Simulation summary

| crystal | symmetry | system | method | remark | result |
|---|---|---|---|---|---|
| SiOCH model surface of methylated a-SiO2 (2.8 Si-CH3/nm², 1.4 OH/nm²) | - | NH3 adsorbed on a full inhibitor layer of bis(dimethylamino)dimethylsilane (bound by SiMe2(NMe2)2 + H* → SiC4H12N* + C2H7N; 0.7 per nm²), cell footprint 1.45 nm² | transition-state theory on ωB97M-V//r2SCAN+rVV10 | r2SCAN+rVV10 missed its lab check on layers' densities and losses; one patch of a glass that a learned potential made; the slab may have a lower form | Arrhenius activation energy of molecular desorption at 250 °C 0.25 eV; log10 k_des (k_des in s⁻¹) for desorption of the intact molecule at 150 °C 11.1; log10 k_des (k_des in s⁻¹) for desorption of the intact molecule at 250 °C 11.7; log10 k_des (k_des in s⁻¹) for desorption of the intact molecule at 350 °C 12.0; log10 k_des (k_des in s⁻¹) for desorption of the intact molecule at 450 °C 12.3 |
| (-111)-oriented monoclinic HfO2 with a bare surface | - | band of the Mo-O stretch of O bonded to Hf and Mo (the higher in wavenumber of 2 such; one mode per cell) at the reacting site after the step MoO2Cl2 → MoO2Cl* + Cl*, cell covering 1.3 square nanometres | rev-vdW-DF2 | not checked against measurements; the product may have lower forms | IR band intensity per simulation cell (electric field along the surface normal) 8.1 km/mol |
| non-crystalline In–Ga–Zn oxide with [In]:[Ga]:[Zn] = 4:2:3 | - | O atom (neighbours Ga at 1.84 Å (which has 3 O), Zn at 1.90 Å (4 O), In at 2.08 Å (5 O); 2.02 Å from the defect) at an O vacancy holding one H (charge +1; as H on metal; the missing O was bonded to 2 In and 2 Ga; nearest metals Ga at 1.8 Å, Ga at 2.1 Å, In at 2.5 Å, In at 2.5 Å and Zn at 3.2 Å) | r2SCAN ΔSCF | not checked against measurements; a learned potential made the glass; without the cell's charged background, about 0.2 eV higher per unit of positive charge | O 1s core-level binding energy shift relative to the O average in the defect-free film 0.32 eV |
| nickel on the aluminum sublattice at the asymmetric Σ75 boundary between (3 -4 0) and (2 -11 10) grains of CsCl-type NiAl misoriented by 52.2° | - | areal antisite concentration of 3.25 nm⁻², lowest-energy geometry obtained | r²SCAN | not checked against measurements; may depend on the cell's size | mean segregation energy per antisite atom (segregated state minus substitutional state in bulk NiAl) -0.69 eV |
| H/Ge(110) (H-capped everywhere but the reacting site) | - | band of the twist of SiH2 bonded to Ge and Si (mixed with the rock of SiH3 bonded to Si; one mode per cell) at the reacting site after the step Si2H6(g) → Si2H5* + H* (at two bonded surface atoms (bare Ge and bare Ge)), cell covering 1.4 square nanometres | rev-vdW-DF2 | not checked against measurements; the product may have lower forms | IR band intensity per simulation cell (electric field along the surface normal) 1.1 km/mol |
| COH adsorbed on the Ni (111) facet | - | - | rev-vdW-DF2 | this method missed its lab check | reaction energy to form it from the gases CH4, H2O and H2 1.21 eV |
| O-vacancy defect in a-InGaZnO4 cooled at 3 K ps⁻¹ | - | 168-atom cell, configuration 2 | HISS | a learned potential made the glass; not checked against measurements | energy of the conduction band minimum relative to the (+2/0) transition level, between each charge state's most favourable site -0.08 eV |
| gas-phase reaction Rh(CH2CHCH2)3 → Rh(CH2CHCH2)2 + CH2CHCH2 | - | - | PBE0-D3(BJ) | not checked against measurements | reaction enthalpy Δ_rH at T = 298 K 203.0 kJ mol⁻¹; molar reaction entropy at 298 K, 1 bar 195 J/(mol K) |
| the gas-phase dissociation CH2(SiMe3)2 → (CH3)2SiCH2Si(CH3)3 + CH3 | - | parent molecule: bis(trimethylsilyl)methane | ωB97M-V//ωB97X-D3(BJ) | not checked against measurements | bond dissociation energy (BDE) at 0 K 4.01 eV |
| Au | Fm-3m, No. 225 | Hf_Au at the (111) intrinsic stacking fault | r2SCAN (VASP) | not checked against measurements | E_seg at the site nearest the fault plane, negative for binding 0.036 eV; E_seg at the most stable site near the fault, negative for binding 0.001 eV |
| isolated neutral Cr–Pd atom pair | - | putative electronic ground state | scalar-relativistic r2SCAN | - | energy separation of the two lowest-lying electronic configurations found at an internuclear distance of 1.3 Å 0.47 eV; energy separation of the two lowest-lying electronic configurations found at an internuclear distance of 1.4 Å 0.09 eV; energy separation of the two lowest-lying electronic configurations found at an internuclear distance of 1.5 Å 0.04 eV; energy separation of the two lowest-lying electronic configurations found at an internuclear distance of 1.6 Å 0.29 eV; energy separation of the two lowest-lying electronic configurations found at an internuclear distance of 1.8 Å 0.37 eV; energy separation of the two lowest-lying electronic configurations found at an internuclear distance of 2 Å 0.30 eV |
| amorphous Al2O3 with 7.2 OH per nm² | - | C atom (bonded to 3 H and C) of intact adsorbed BuNH2, coverage 0.90 per nm² | r2SCAN ΔSCF on r2SCAN+rVV10 geometries | one small patch, and a learned potential made the glass; the surface is metastable, as it has a lower form | carbon 1s ionisation energy referred to the adsorbate-free surface's vacuum level after calibration against a single measured line 290.16 eV |
| NH3-aided reaction of Si(OH)3-NH2 (SiN cluster model) with liquid water to break the Si-N bond | - | associative pathway, 3 additional explicit waters, etchant concentration 1 mol/L | ωB97M-V/C-PCM//B3LYP-D4 | this method missed its lab check; the change with temperature is unreliable; ωB97M-V's Si-N barriers are far below those from measured etch rates | log₁₀(k_TST/s⁻¹) per bond (80 °C, [etchant] = 1 M) 3.5 |
| CH at an selenium site in freestanding monolayer 2H-WSe2 | - | - | rev-vdW-DF2 | - | stable defect charge q (E_F = midgap) -1 e |
| AlN(10-10), with one OH on each top Al and one H on each top N, after adsorbing 6.5 HF per nm² | - | simulation cell with a 0.93 nm² cross-section parallel to the surface | r2SCAN+rVV10 | a rebuilt layer, which a real surface needn't reach; the starting surface has a lower form | number of severed backbonds in the slab cell 16 |
| process YCl3(PH3)(g) + e⁻ → YCl2(PH3)(g) + Cl⁺(g) + 2e⁻ | - | - | CCSD(T)//ωB97X-D3(BJ) | not checked against measurements | thermochemical onset at 0 K 18.74 eV |
| non-crystalline In–Ga–Zn oxide with [In]:[Ga]:[Zn] = 10:1:1 | - | O atom (bonded to 4 In; 3.12 Å from the defect) at an O vacancy holding two H (charge +2; as one H on metal and a hydroxyl; the missing O was bonded to 4 In; nearest metals In at 2.1 Å, In at 2.2 Å, In at 2.3 Å, In at 2.3 Å and In at 3.4 Å) | r²SCAN | not checked against measurements; a learned potential made the glass; without the cell's charged background, about 0.2 eV higher per unit of positive charge; with the core hole its sign may differ | O 1s binding energy shift without final-state effects, relative to the O average in the defect-free film 0.55 eV; O 1s binding energy shift in the initial-state approximation, relative to the same atom without the defect 0.16 eV |
| clean NiSi(010) surface (indexed in Pnma with b as the shortest axis) | - | surface Si atom (bonded to 4 Ni and Si, and to O of the adsorbate; level with the adsorbate-free surface's top heavy atom) beside intact adsorbed H2O2, coverage = 0.89/nm2 | r2SCAN on r2SCAN+rVV10 geometries | the thin slab distorts; the surface is metastable, as it has a lower form; at best metastable, as a reacted form is lower | Si Bader charge (ground state) 0.73 e; Bader charge on core-ionised Si, counting the hole's positive charge 0.01 e |
| MFM capacitor of tetragonal (P4mm) KNbO3 (001) with its Ir-terminated IrAl(001) top and bottom electrodes shorted | - | film: 17 cation layers, termination: NbO2, electrodes: IrAl (CsCl prototype) strained to the film, model: abrupt single-domain | TASK on r2SCAN+rVV10 geometries | the same calculation in r2SCAN+rVV10 missed its lab check; the electrode is strained by up to 6.1%; sensitive to the k-mesh; carriers spilled into the film in r2SCAN+rVV10, so barriers and fields reflect a pinned band edge, not the interface; includes any change in the interface's bonding | Δφ_Bn on switching P from pointing toward the electrode to pointing away from it 0.79 eV |
| MFM capacitor of tetragonal (P4mm) PbTiO3 (001) with its Ir-terminated IrAl(001) top and bottom electrodes shorted | - | film: 17 cation layers, termination: PbO, electrodes: IrAl (CsCl prototype) strained to the film, model: abrupt single-domain | TASK on r2SCAN+rVV10 geometries | not checked against measurements; the electrode is strained by up to 8.3%; sensitive to the k-mesh | E_⊥ in the film (normal to the film plane, negative if opposing P) -0.3 MV/cm |
| gaseous MoMeF2⁻ | - | quintet, anion of: difluoro(methyl)molybdenum | B2GP-PLYP-D3(BJ)//ωB97X-D3(BJ) | the singlet is spin-contaminated, so the true gap may differ much | E_el(S = 0) − E_el(S = 2) 0.59 eV |
| the reaction MoO(OH)* + H* → MoO* + H2O* on Si-terminated hexagonal MoSi2(10-11) | - | - | harmonic transition-state theory on RPBE//rev-vdW-DF2 | the barrier may be far too high, as the path may not begin at the reactant's lowest pose; only an estimate, as no saddle converged | log10 of the forward rate coefficient in s⁻¹ per surface site at 200 °C, for unit coverages of the reactants -0.6; log10 of the forward rate coefficient in s⁻¹ per surface site at 300 °C, for unit coverages of the reactants 2.4; log10 of the forward rate coefficient in s⁻¹ per surface site at 400 °C, for unit coverages of the reactants 4.2; base-10 logarithm of the per-site reverse rate constant in s⁻¹ at 300 °C and unit coverages 13.1 |
| dissociation of SiHCl3* into SiCl3* and H* on the Si-terminated TiSi(210) surface (lattice parameters b < c < a) | - | - | rev-vdW-DF2 | this method missed its lab check | forward barrier E_a,fwd, referenced to the adsorbed reactant 0.02 eV; apparent activation energy relative to the gas-phase reactant -1.43 eV |
| borosilicate glass Si-O scission by H3PO4 (aqueous, cluster model SiF3-OB(OH)2) | - | associative pathway, 3 additional explicit waters, etchant concentration 1 mol/L | ωB97M-V/SMD//B3LYP-D4 | this method missed its lab check; rough, as its top isn't a saddle | ΔG‡ at 25 °C (maximum rise in G from the reactants or any prior minimum) 27.8 kJ mol⁻¹; log₁₀(k_TST/s⁻¹) per bond (25 °C, [etchant] = 1 M) 7.9 |
| non-crystalline In–Ga–Zn oxide with [In]:[Ga]:[Zn] = 3:1:1 | - | O atom (neighbours In at 2.07 Å (which has 5 O), In at 2.18 Å (6 O), In at 2.25 Å (6 O)), defect-free, melt-quenched sample 4 | LAK ΔSCF on r2SCAN geometries | not checked against measurements; a learned potential made the glass | O 1s core-level binding energy shift relative to the O average in the defect-free film -0.73 eV |
| Hf3Cu4Si2 | P-62m, No. 189 | crystal structure from r2SCAN | r²SCAN | - | product of bulk resistivity and electron mean free path for current along a, with constant mean free path 27.6 ×10⁻¹⁶ Ω m²; product of bulk resistivity and electron mean free path for current along c, with constant mean free path 26.3 ×10⁻¹⁶ Ω m²; ρλ (constant λ, from direction-averaged σ) 27.1 ×10⁻¹⁶ Ω m² |
| tetragonal-phase HfO2 (P42/nmc) with substitutional nitrogen on 9.38% of the anion sublattice and 4.69% of oxygen sites left empty as compensating vacancies | - | unstrained Hf32O55N6 supercell | r2SCAN+rVV10 | this method missed its lab check; the cell is held, and may deform if free; functionals disagree widely | tr(ε^S)/3 (static, relative) 46.2; minimum principal value of the static relative permittivity tensor at fixed strain 25.9; intermediate principal static dielectric constant at constant strain 44.9; largest principal low-frequency dielectric constant, clamped (fixed strain) 67.7 |
| an O vacancy with added NH near the interface of amorphous SiO2 on amorphous InGaZnO4 (model 2) | - | 0.5 Å into the amorphous InGaZnO4 from interface 2 | r²SCAN | one site in one model; shallow levels aren't counted; the passivant doesn't stay bonded at the defect | q(E_F = E_VBM), a-InGaZnO4 1 e; equilibrium charge state at E_F = E_C in a-InGaZnO4 0.00 e |
| an isolated pair of neutral Be and F atoms | - | lowest electronic state found, relative to the separate atoms | scalar-relativistic PBE0 | not checked against measurements | interatomic potential at 0.05 Å 7544.3 eV; interatomic potential at 0.07 Å 4847.3 eV; interatomic potential at 0.1 Å 2928.1 eV; interatomic potential at 0.125 Å 2076.5 eV; interatomic potential at 0.15 Å 1532.1 eV; interatomic potential at 0.2 Å 899.7 eV |
| cubic Sc2O3 | - | scandium vacancy, ground-state configuration in each charge state | HSE | the supercell may bias an open shell's anisotropy; not checked against measurements | (dE_f/dε_∥)_min over orientations, (001) biaxial strain, tension positive, q = 0 -99 meV/%; upper bound over defect orientations of the formation energy change per unit tensile biaxial strain in the (001) plane, defect charge 0 0 meV/%; rate of change of the formation energy with uniaxial-stress tensile strain along [110], q = 0, lowest value over orientations -78 meV/%; maximum ∂E_form/∂ε over orientations, uniaxial tension along [110] with lateral relaxation, charge state 0 78 meV/% |
| gas-phase dissociative electron attachment e⁻ + InMe2(O2CH) → InMe2⁻ + O2CH | - | - | PBE0-D3(BJ)//ωB97X-D3(BJ) | not checked against measurements | thermochemical onset at 0 K 3.31 eV |
| bare Cu(111) with adsorbed Cr(acac)3 | - | adsorbed as the whole molecule, 0.67 per square nanometre | r2SCAN+rVV10 | partly dissociated, with a bond stretched by over 18% | deformation energy of the substrate 0.16 eV; E_def(adsorbate) 2.49 eV; interaction energy of the strained adsorbate and surface in the distortion/interaction analysis -3.82 eV; non-local dispersion part of the adsorption energy -1.42 eV |